DFT results

T2-MgAl2C2, B(C) | r2SCAN with HSE06 band edges | number of unpaired electrons per defect of charge +1 2 | number of unpaired electrons per defect of charge 0 1 | number of unpaired electrons per defect of charge -1 0.00
uranium(VI) oxide (UO3) (space group Pm-3m, No. 221), Ta(U) | r2SCAN with HSE06 band edges (remark: The perfect crystal gains by a distortion that a defect or a carrier set off in another calculation, so it is probably unstable at 0 K, and these numbers are for the undistorted form) | number of unpaired electrons per defect of charge 0 1 | number of unpaired electrons per defect of charge -1 0.00
cesium nitrite (CsNO2) (space group P3121, No. 152), Li(i) | r2SCAN with HSE06 band edges | number of unpaired electrons per defect of charge +1 0.00 | number of unpaired electrons per defect of charge 0 1
monoclinic germanium phosphide, V(Ge), Wyckoff 4i, at 0.25 0 0.71 in direct coordinates | r2SCAN+rVV10 with HSE06 band edges (remark: further charges may be stable) | number of unpaired electrons per defect of charge -1 1 | number of unpaired electrons per defect of charge -2 0.00